Hf6PtSn (space group Pm-3), Ir substituting for Pt, 1 in 4; DFT (r2SCAN); electronic density of states near the Fermi level (within about 0.4 eV) 0.918 states/eV per atom
YNaO2 (space group #15), neutral Y vacancy (V_Y) (site 1 of 2), 32-atom cell, μ_i = μ_i(pure element); DFT (PBEsol); formation energy E_f 13.03 eV
CsBrF2 (space group #194); DFT (PBEsol); m_e* 1.16 m_e
B2 AlCo, Ta incorporated on the Co sublattice (Ta_Co), 1 of 16 replaced; SOGGA; electronic density of states near the Fermi level (within about 0.4 eV) 0.588 states/eV per atom; DOS spin polarization near E_F 14.12 %; total spin magnetic moment of the cell 3.793 μ_B; largest local spin magnetic moment μ_spin 0.477 μ_B
tetragonal GaAgS2, vanadium incorporated on the Ag sublattice, 1 of 8 replaced; mBEEF (remark: doubtful: it includes the strain energy of another functional's geometry); substitution energy 0.29 eV
AgPd6Pt (space group #123); DFT (PBEsol); a 3.898 Å; unit-cell parameter c 7.804 Å
CsO (space group Cmce), (110) surface, 8.0 Å film; hybrid DFT (HSE06); mean NN distance 2.140 Å; film thickness (nucleus to nucleus) 6.724 Å; shortest nearest-neighbor distance 1.473 Å
AuPt3Ca2Ge4 (space group #115); DFT (r2SCAN); a 4.369 Å; unit-cell parameter c 10.06 Å
Ni4TiHf2Si4 (space group #71), neutral Hf vacancy (V_Hf), 33-site supercell; vdW-DF3-opt1; electronic density of states near the Fermi level (within about 0.4 eV) 0.540 states/eV per atom
W2S3Te (space group #10); rev-vdW-DF2; average volume per atom 20.0 Å^3/atom
KN2O2SF5 (space group #11), Se incorporated on the S sublattice (Se_S), 1 of 4 replaced; DD-r²SCANH; theoretical largest energy gap near the Fermi level 6.896 eV; theoretical energy separation between the highest filled and lowest empty states 6.896 eV
CoCuSn4 (space group P4/mmm), (101) surface, 3.6 Å film; PBEsol+SOC (remark: doubtful: it includes the strain energy of another functional's geometry); surface energy per unit area 0.77 J m⁻²
MgY4Te5 (space group I4/m), neutral Y interstitial, 30-atom cell, from the pure elements; hybrid DFT (HSE06) (remark: doubtful: it includes the strain energy of another functional's geometry); formation energy E_f 2.16 eV
CdZn5S5Se (space group R3), neutral Se-on-Zn antisite (site 2 of 3), 24-atom cell; DFT (r2SCAN); theoretical largest energy gap near the Fermi level 1.491 eV; theoretical energy separation between the highest filled and lowest empty states 1.491 eV
YMnNiGe2 (space group I-4m2), (100) surface, 8.0 Å film; DFT-LDA; net magnetic moment μ 0.61 μB per atom
Ni3Co2 (space group #12); optB86b-vdW; theoretical bandgap energy 0.00 eV